Computed values

* palladium deposited at 0.5 monolayers per second on the (100) face of palladium at 480 K: VASP (PBE) surface diffusion barrier on terraces 0.737 eV, step-descent barrier 0.901 eV, log₁₀ of the nucleation density in islands/cm² 12.48, bare seed fraction at 1 ML 28.5 %, fraction exchanged into the seed 0.0 %
* Au on Pd(100) (strain +2%, substrate temperature 325 K, deposition rate 0.001 ML/s): DFT-PBE surface diffusion barrier on terraces 0.633 eV